DFT results

PBEsol ΔSCF on r2SCAN+rVV10 geometries gives a surface Ta atom (bonded to 5 O, and to Cl of the adsorbate; 1.9 Å below the adsorbate-free surface's top heavy atom) beside reacted SiH2Cl2 (split into ClH2Si (on O) and Cl (on Ta)) on amorphous Ta2O5 with 4.7 OH per nm² (coverage 0.79 per nm²) (remark: its lab check passed, but had no case like this; one small patch, and a learned potential made the glass; the surface is metastable, as it has a lower form; its calibration, in a metal, may not carry over; other products may be lower; less sure for a transition metal in a compound) a core-level Ta 4f7/2 binding energy (from the vacuum level of the adsorbate-free surface, calibrated to one measured line) of 30.32 eV. PBEsol ΔSCF on r2SCAN+rVV10 geometries gives a surface Ta atom (bonded to 10 Ta, and to Si and Cl of the adsorbate; 0.1 Å above the adsorbate-free surface's top heavy atom; Ta-Ta 2.78 to 3.52 Å, Ta-adsorbate Si 2.47 Å, Ta-adsorbate Cl 2.55 Å; one of 2 alike) beside reacted SiCl4 (split into ClSi (on Ta) and 3 × Cl (on Ta)) on clean Ta(110) (adsorption density 0.81 nm⁻²) (remark: its lab check passed, but had no case like this; other products may be lower) a core-level Ta 4f7/2 binding energy (from the Fermi level, calibrated to one measured line) of 21.86 eV and a core-level Ta 4f7/2 binding-energy shift (relative to the substrate's own line) of 0.29 eV. r2SCAN ΔSCF on r2SCAN+rVV10 geometries gives a surface Ta atom (bonded to 5 N, and to Si of the adsorbate; 0.5 Å below the adsorbate-free surface's top heavy atom) beside reacted SiI4 (split into I2Si (on Ta) and 2 × I (on Ta)) on bare cubic TaN(100), distorted (coverage 0.65 per nm²) (remark: its lab check passed, but had no case like this; the thin slab distorts; the surface is metastable, as it has a lower form; the slab is probably too thin, so it may be 0.4 eV off; its calibration, in a metal, may not carry over; other products may be lower) a core-level Ta 4f7/2 binding energy (from the Fermi level, calibrated to one measured line) of 23.58 eV. r2SCAN ΔSCF on r2SCAN+rVV10 geometries gives a Ta atom (in F5Ta; bonded to 5 F, and to Cl of the surface) of reacted TaF5 (turned into ClF5Ta (with Cl from the slab, on Si)) on chlorine-passivated Si(100)-2×1 surface with a single Cl on every dimer atom (adsorption density 0.85 nm⁻²) (remark: its lab check passed, but had no case like this; its calibration, in a metal, may not carry over; other products may be lower; less sure, as electrons probably drifted into a level that the hole pulls down; less sure for a transition metal in a compound) a core-level Ta 4f7/2 binding energy (from the vacuum level of the adsorbate-free surface, calibrated to one measured line) of 33.54 eV.